First-principles data

crystal & space group & system & method & volume per atom [Å³ per atom] \\
\hline
Cu1 Ir1 & No. 65 & - & PET-OMat-S (machine-learned potential) & 13.7 \\
Ca3 P4 & No. 43 & - & GGA-PBEsol & 21.6 \\
Al3 As2 P1 & No. 119 & - & PET-OMat-S (machine-learned potential) & 22.6 \\
C2 Nb2 Sr1 & No. 10 & -1% (010) biaxial strain & BLYP & 18.2 \\